DFT results

Crystal  Symmetry  Theory  Bulk modulus [GPa]
Ca$_{4}$Ti$_{5}$N$_{9}$  C2/m, no. 12  r2SCAN meta-GGA  148
CeNiPb  F$\bar{4}$3m, no. 216  r2SCAN meta-GGA  88
AgHg$_{2}$InS$_{4}$  I$\bar{4}$2m, no. 121  r2SCAN+rVV10  62
Zr(SeO$_{3}$)$_{2}$  P2$_{1}$, no. 4  r2SCAN+rVV10  32
BaLaO$_{2}$  I4$_{1}$/amd, no. 141  r2SCAN meta-GGA  100
CsPt$_{9}$AgGeAs$_{2}$  Amm2, no. 38  r2SCAN meta-GGA  92
Rb$_{2}$GdYS$_{4}$  R$\bar{3}$m, no. 166  r2SCAN meta-GGA  46
ZnBe$_{3}$Se$_{4}$  P$\bar{4}$3m, no. 215  r2SCAN+rVV10  78
ReB$_{2}$S$_{4}$  P$\bar{1}$, no. 2  r2SCAN+rVV10  56
Pb$_{4}$Sn$_{2}$Sb$_{2}$O$_{13}$  C222$_{1}$, no. 20  r2SCAN meta-GGA  143
LiY3MgAs4  R3m  r2SCAN+rVV10  73
Li$_{2}$MnSi$_{2}$O$_{6}$  Fdd2, no. 43  r2SCAN+U  76